DFT results

* ZrVSn [#139]: SevenNet-0 (machine-learned potential) (remark: doubtful: it relaxed to a cell whose proportions differ from the given one's by over 8%) highest zone-centre vibration of the computed cell 241.4 cm⁻¹
* Zr2TiNbGe2 [#115]: r2SCAN resistivity from phonons at 300 K (in the basal plane) 28.59 μΩ cm, resistivity from phonons at 300 K (along c) 52.99 μΩ cm, electron-phonon coupling constant λ 0.345, electrons' mean free path at 300 K 5.120 nm